DFT results

* ZrHPO4F2 (P-1, #2): HSE theoretical band gap 6.90 eV
* PaNi (P21/m): r²SCAN density 13.80 g/cm³, cohesive energy 5.85 eV/atom, states at Fermi level 0.495 per eV per atom
* W2Si2O7 (C2/m, #12): HSE magnetic moment 0.00 μB/atom
* (110)-oriented NaTcO5As surface (C2/c, #15): r²SCAN surface energy 0.51 J/m2
* Sr6GeRu3SbO18 (P1, #1): r²SCAN magnetic moment 0.00 μB/atom
* AlOs3Tc4 (P2/m, #10): r²SCAN formation energy -0.17 eV/atom
* TaCuF6 (R-3, #148): r²SCAN+U shear modulus 9 GPa, Young's modulus 23 GPa
* Mo2WN (Cmcm, #63): r²SCAN theoretical band gap 0.00 eV
* Cs2PbO3 (Cmcm): r²SCAN+rVV10 bulk modulus 46 GPa
* FeNa3As2 (Ibam, #72): r²SCANh magnetic moment 0.00 μB/atom
* MoBr3 (Fddd, #70): r²SCAN+U+rVV10 formation energy -0.90 eV/atom [observed: MoBr3 (phase not stated): formation enthalpy -283.7 kJ/mol (298.15 K, equilibrium measurements)]
* MnHoPS (C2/m, #12): r²SCAN+rVV10 formation energy -1.47 eV/atom
* (102)-oriented AlGa3Au2 surface (P4/mmm, #123): r²SCAN surface energy 0.95 J/m2
* NbMnSi (P-62m), double counting: fixed, bands: r2scan, kelvin: 600: r²SCAN+DMFT at 600 K with a fixed double counting, paramagnetic paramagnet's gap by DMFT 0.0 eV, paramagnet's largest lasting local moment along one axis by DMFT 0.75 μB, largest instantaneous local moment along one axis by DMFT 2.05 μB
* (311)-oriented RhCo2 surface (Fd-3m, #227): r²SCAN surface energy 2.41 J/m2
* MnZrP2S (C2/m, #12): r²SCAN+rVV10 magnetic moment 0.00 μB/atom
* VN (P63/mmc, #194): r²SCAN shear modulus 83 GPa, Young's modulus 221 GPa [observed: VN (NaCl type, Fm-3m): shear modulus 142 GPa, Young's modulus 357 GPa]
* CuGeNbO5 (Pca21, #29), ISPIN = 1: r²SCAN density 5.94 g/cm³, cohesive energy 5.54 eV/atom
* Au2PtO5 (P21/c, #14): r²SCAN theoretical band gap 0.23 eV
* (001)-oriented GaMn2Sb surface (P4/nmm, #129): r²SCAN work function 4.74 eV
* CuIn3Te5 (C2): r²SCAN+rVV10 density 5.85 g/cm³, energy above competing phases -2 meV/atom, cohesive energy 3.12 eV/atom [observed: CuIn3Te5 (sphalerite, F-43m): density 5.94 g/cm³ (directly measured, not X-ray)]
* NiCr2ZrO6 (Ibca): r²SCAN+U largest atomic moment 2.46 μB, magnetisation 0.43 T, lead of parallel spins over the best other order -28 meV per magnetic atom
* Sn2Ti (I4/mmm, #139): r²SCAN volume 22.8 Å³/atom
* Ni2YLaTe5 (P2/m, #10): r²SCAN+rVV10 theoretical least direct gap 0.18 eV
* ZrSeF2 (P-1, #2): r²SCAN+rVV10 volume 17.1 Å³/atom
* perovskite VScO3: r²SCAN formation energy -3.21 eV/atom
* MoGeBi (Pm, #6): r²SCAN+rVV10 magnetic moment 0.00 μB/atom
* In3Te4I (C2, #5), light: sun, lifetime: 1, gap: HSE06, bands: semilocal: HSE06, with r²SCAN's spin-orbit correction theoretical band gap in the cell 1.41 eV
* Ga3CoO6 (P-6m2, #187): r²SCAN+rVV10 (remark: the magnetic order is undecided) largest atomic moment 2.42 μB, magnetisation 0.00 T
* HfO2 (P21/m): r²SCAN+rVV10 magnetic moment 0.00 μB/atom
* VTi6O12 (P1, #1): HSE Young's modulus in HSE06 227 GPa, shear modulus in HSE06 86 GPa, bulk modulus 212 GPa
* Cr3MgS4 (C2/c, #15): r²SCAN density 3.79 g/cm³, cohesive energy 4.03 eV/atom